DFT results

Within r2SCAN meta-GGA, an orthorhombic SrRhZn(110) slab (Pnma, no. 62) (slab thickness = 7.7 Å) is found to have a mean distance to the nearest neighbour of 2.647 Å, a distance between the film's outermost nuclei of 6.946 Å and a shortest distance between two atoms of 2.421 Å. Within rVV10, a sheet of SbSeCl (P21/m) (1 layer) is found to have a mean distance to the nearest neighbour of 2.813 Å, a height between the outermost atoms of 3.462 Å, a lattice constant a of 4.050 Å and a lattice constant b of 6.985 Å. Within r2SCAN meta-GGA, a tetragonal GeSiC(110) slab (I41md, no. 109) (slab thickness = 3.6 Å) is found to have a mean distance to the nearest neighbour of 1.808 Å, a distance between the film's outermost nuclei of 2.665 Å and a shortest distance between two atoms of 1.373 Å. Within r2SCAN meta-GGA, a hexagonal LiCaSn(11-20) slab (P-6m2, no. 187) (slab thickness = 4.9 Å) is found to have a mean distance to the nearest neighbour of 2.937 Å, a distance between the film's outermost nuclei of 3.293 Å and a shortest distance between two atoms of 2.743 Å. Within GGA-PBEsol, the (010) surface of ZnAl3 (C2/m) (8.4 Å film) is found to have a mean distance to the nearest neighbour of 2.689 Å, a distance between the film's outermost nuclei of 6.830 Å and a shortest distance between two atoms of 2.640 Å. Within r2SCAN meta-GGA, a tetragonal HfZr4Ag(110) slab (P4/mmm, no. 123) (slab thickness = 8.8 Å) is found to have a mean distance to the nearest neighbour of 2.981 Å, a distance between the film's outermost nuclei of 6.608 Å and a shortest distance between two atoms of 2.938 Å. The (101) surface of Fe4Pt5Ni4 (I4/m) (10.3 Å film) was studied in GGA-PBEsol, where its mean distance to the nearest neighbour equals 2.479 Å, its distance between the film's outermost nuclei equals 9.815 Å and its shortest distance between two atoms equals 2.388 Å. Within GGA-PBEsol, a rhombohedral InGa4P5(11-20) slab (R3m, no. 160) (slab thickness = 7.8 Å) is found to have a mean distance to the nearest neighbour of 2.351 Å, a distance between the film's outermost nuclei of 6.840 Å and a shortest distance between two atoms of 2.319 Å. A 2D form of monoclinic Ta2W3S8Se2 (Cm, no. 8) (2L) was studied in r2SCAN+D3(BJ), where its mean distance to the nearest neighbour equals 2.436 Å, its height between the outermost atoms equals 9.582 Å and its mean spacing of the layers equals 6.213 Å. Within r2SCAN meta-GGA, an orthorhombic In3Ga2As3Sb2(100) slab (Imm2, no. 44) (slab thickness = 6.5 Å) is found to have a mean distance to the nearest neighbour of 2.596 Å, a distance between the film's outermost nuclei of 5.196 Å and a shortest distance between two atoms of 2.447 Å. Within HSE06+D3, a sheet of HfZrSnS6 (R3) (3 layers) is found to have a mean distance to the nearest neighbour of 2.547 Å, a height between the outermost atoms of 15.15 Å and a mean spacing of the layers of 6.126 Å. A 2D form of monoclinic In8TeS2Se5 (Pm, no. 6) (2L) was studied in HSE06+D3, where its mean distance to the nearest neighbour equals 2.607 Å, its height between the outermost atoms equals 14.19 Å and its mean spacing of the layers equals 8.585 Å. Within r2SCAN meta-GGA, a tetragonal Ta3W4(001) slab (I4/mmm, no. 139) (slab thickness = 11.3 Å) is found to have a mean distance to the nearest neighbour of 2.740 Å, a distance between the film's outermost nuclei of 9.415 Å and a shortest distance between two atoms of 2.715 Å. a monoclinic Ti4Mo(010) slab (P21/m, no. 11) (slab thickness = 8.7 Å) was studied in r2SCAN meta-GGA, where its mean distance to the nearest neighbour equals 2.571 Å, its distance between the film's outermost nuclei equals 6.700 Å and its shortest distance between two atoms equals 2.506 Å. a monoclinic Y6N5F(010) slab (C2/m, no. 12) (slab thickness = 5.2 Å) was studied in r2SCAN meta-GGA, where its mean distance to the nearest neighbour equals 2.392 Å, its distance between the film's outermost nuclei equals 3.627 Å and its shortest distance between two atoms equals 2.335 Å. a monoclinic KCNSe(010) slab (P21/c, no. 14) (slab thickness = 11.2 Å) was studied in HSE06 hybrid DFT, where its mean distance to the nearest neighbour equals 1.741 Å, its distance between the film's outermost nuclei equals 10.95 Å and its shortest distance between two atoms equals 1.165 Å. Within GGA-PBEsol, a monoclinic Hf5In2(100) slab (C2/m, no. 12) (slab thickness = 18.9 Å) is found to have a mean distance to the nearest neighbour of 2.979 Å, a distance between the film's outermost nuclei of 17.25 Å and a shortest distance between two atoms of 2.890 Å. a monoclinic Cu4ZnAl(010) slab (C2/m, no. 12) (slab thickness = 3.5 Å) was studied in r2SCAN meta-GGA, where its mean distance to the nearest neighbour equals 2.469 Å, its distance between the film's outermost nuclei equals 1.834 Å and its shortest distance between two atoms equals 2.455 Å. an orthorhombic Ba3Sr3Mg2(010) slab (Immm, no. 71) (slab thickness = 8.9 Å) was studied in r2SCAN meta-GGA, where its mean distance to the nearest neighbour equals 3.807 Å, its distance between the film's outermost nuclei equals 6.311 Å and its shortest distance between two atoms equals 3.565 Å. Within GGA-PBEsol, an orthorhombic RbKAuAs(110) slab (Ama2, no. 40) (slab thickness = 7.3 Å) is found to have a mean distance to the nearest neighbour of 2.880 Å, a distance between the film's outermost nuclei of 5.795 Å and a shortest distance between two atoms of 2.430 Å. Within r2SCAN meta-GGA, a rhombohedral Sc4PtNi3(11-20) slab (R-3m, no. 166) (slab thickness = 6.7 Å) is found to have a mean distance to the nearest neighbour of 2.636 Å, a distance between the film's outermost nuclei of 4.559 Å and a shortest distance between two atoms of 2.525 Å. a rhombohedral TaNbC2(11-20) slab (R3m, no. 160) (slab thickness = 6.2 Å) was studied in r2SCAN meta-GGA, where its mean distance to the nearest neighbour equals 2.083 Å, its distance between the film's outermost nuclei equals 4.681 Å and its shortest distance between two atoms equals 2.037 Å. Within GGA-PBEsol, the (010) surface of CsHgFCl2 (P21/m) (9.0 Å film) is found to have a mean distance to the nearest neighbour of 2.421 Å, a distance between the film's outermost nuclei of 7.489 Å and a shortest distance between two atoms of 2.053 Å. an orthorhombic Pt2Cu(100) slab (Cmcm, no. 63) (slab thickness = 5.6 Å) was studied in r2SCAN meta-GGA, where its mean distance to the nearest neighbour equals 2.611 Å, its distance between the film's outermost nuclei equals 3.771 Å and its shortest distance between two atoms equals 2.594 Å. A thin (010)-oriented layer of Ba3SnCl2 (film thickness ~10 Å, plane indexed on the ordered lattice, Ca replacing the outermost Ba atoms) was studied in GGA-PBEsol, where its mean distance to the nearest neighbour equals 3.044 Å, its height between the outermost atoms equals 6.737 Å and its distance from a replaced site to the nearest atom of the rest of the film equals 2.914 Å. The (010) surface of Cu5P2 (Ibam) (11.1 Å film) was studied in r2SCAN meta-GGA, where its mean distance to the nearest neighbour equals 2.296 Å, its distance between the film's outermost nuclei equals 10.05 Å and its shortest distance between two atoms equals 2.229 Å. Within r2SCAN meta-GGA, a tetragonal RhGa4(001) slab (P-421c, no. 114) (slab thickness = 9.7 Å) is found to have a mean distance to the nearest neighbour of 2.507 Å, a distance between the film's outermost nuclei of 8.657 Å and a shortest distance between two atoms of 2.472 Å. A thin (110)-oriented layer of Nb4Mo (~10 Å slab cut parallel to {310} of the cubic parent structure, with W occupying the outermost Nb sites) was studied in GGA-PBEsol, where its mean distance to the nearest neighbour equals 2.666 Å, its height between the outermost atoms equals 8.589 Å and its distance from a replaced site to the nearest atom of the rest of the film equals 2.525 Å. Within r2SCAN meta-GGA, the (100) surface of WTi3C4 (I4/mmm) (4.3 Å film) is found to have a mean distance to the nearest neighbour of 2.099 Å, a distance between the film's outermost nuclei of 2.215 Å and a shortest distance between two atoms of 2.012 Å. Within r2SCAN meta-GGA, a (001)-oriented surface of orthorhombic chromium disilicide (CrSi2) (Fddd, no. 70) (slab thickness = 10.5 Å) is found to have a mean distance to the nearest neighbour of 2.422 Å, a distance between the film's outermost nuclei of 8.552 Å and a shortest distance between two atoms of 2.403 Å. Within r2SCAN meta-GGA, a tetragonal Y5NiSe4(100) slab (I4/m, no. 87) (slab thickness = 8.9 Å) is found to have a mean distance to the nearest neighbour of 2.717 Å, a distance between the film's outermost nuclei of 8.448 Å and a shortest distance between two atoms of 2.595 Å. A thin (001)-oriented layer of rhenium ditelluride (ReTe2) (approx. thickness 13 Å, Se instead of the outermost Te) was studied in GGA-PBEsol, where its mean distance to the nearest neighbour equals 2.561 Å, its height between the outermost atoms equals 10.96 Å and its distance from a replaced site to the nearest atom of the rest of the film equals 2.449 Å.